[HSE06 ΔSCF on r2SCAN+rVV10 geometries] bare GaN(10-10), surface Ga atom (bonded to 4 N, and to Al of the adsorbate; 1.1 Å below the adsorbate-free surface's top heavy atom) beside reacted AlMe2(OiPr) (split into C4H10AlO (on Ga and N) and CH3 (on Ga)), coverage 1.01 per nm² (remark: its lab check passed, but had no case like this; other products may be lower): core-level Ga 2p3/2 binding-energy shift (relative to the substrate's own line) = 0.20 eV
[r2SCAN ΔSCF on r2SCAN+rVV10 geometries] bixbyite-phase In2O3(111) after hydroxylation, with 3.4 OH/nm² in bridging positions, Ga atom (in C4H10Ga; bonded to 2 C, and to 2 O of the surface) of the adsorbed product of the step O-H* + GaEt3 → O-GaEt2* + C2H6, coverage 0.56 per nm² (remark: not checked against measurements; the product may have lower forms): core-level Ga 2p3/2 binding-energy shift (relative to Ga bonded to 3 C in gaseous GaEt3) = -1.85 eV, initial-state part of the Ga 2p3/2 shift (relative to Ga bonded to 3 C in gaseous GaEt3) = -0.97 eV, final-state (screening) part of the Ga 2p3/2 shift (relative to Ga bonded to 3 C in gaseous GaEt3) = -0.88 eV
[r2SCAN ΔSCF on r2SCAN+rVV10 geometries] OH-terminated β-Ga2O3(010) with 5.8 terminal and 5.8 bridging hydroxyls per nm², surface Ga atom (bonded to 5 O, and to F of the adsorbate; 1.9 Å below the adsorbate-free surface's top heavy atom; Ga-O 1.88 to 2.07 Å, Ga-adsorbate F 2.14 Å) beside intact adsorbed MoF6, coverage 0.73 per nm² (remark: its lab check passed, but had no case like this; at best metastable, as a reacted form is lower; a bond of the surface opens): core-level Ga 2p3/2 binding-energy shift (relative to the substrate's own line) = 0.10 eV, initial-state part of the Ga 2p3/2 shift (relative to the substrate's own line) = -0.12 eV, final-state (screening) part of the Ga 2p3/2 shift (relative to the substrate's own line) = 0.22 eV
[r2SCAN ΔSCF on r2SCAN+rVV10 geometries] bare In0.5Ga0.5As(110), surface Ga atom (bonded to 3 As, and to N of the adsorbate; 0.6 Å below the adsorbate-free surface's top heavy atom) beside intact adsorbed N2H4, coverage 0.69 per nm² (remark: its lab check passed, but had no case like this; the alloy is an ordered stand-in): core-level Ga 2p3/2 binding-energy shift (relative to the substrate's own line) = -0.03 eV, initial-state part of the Ga 2p3/2 shift (relative to the substrate's own line) = -0.29 eV, final-state (screening) part of the Ga 2p3/2 shift (relative to the substrate's own line) = 0.26 eV